Simulation summary

* monoclinic ordered In0.75Ga0.25P0.25Sb0.75(010) slab [Cm], 11.1 Å thick film: DFT-PBEsol calculated band-gap energy 0.65 eV
* cubic MgO2 [Pa-3], B_{O}, B doping level: 12.5%: LAK net spin magnetization integrated over the cell 1 μB, largest atomic spin magnetic moment 0.303 μB
* monoclinic YZr5N6(010) slab [C2/m], 9.7 Å thick film: DFT (LDA) average DOS within approximately ±0.2 eV of the Fermi level 0.350 states/eV per atom
* monoclinic Au2Ag2Sn [C2/c]: DFT-r2SCAN cell volume per atom 18.6 Å^3/atom
* trigonal ordered TiPtS0.5Se3.5 [P3m1], S_{Se}× (site 4 of 7), supercell size: 36 atoms, reference: pure elements: optB88-vdW (remark: doubtful: it includes the strain energy of another functional's geometry) defect formation energy -0.38 eV
* CaPd2Au4 [I4/mmm]: HSE12s average DOS within approximately ±0.4 eV of the Fermi level 0.245 states/eV per atom
* Sr2PdAg [P4/mmm], Mg substituting for Sr, 1 in 16: DFT-PBEsol substitution energy E_sub 0.31 eV
* monoclinic LaAs2(001) slab [P2_1/c], 20.3 Å thick film: DFT-r2SCAN CBM depth below vacuum 3.30 eV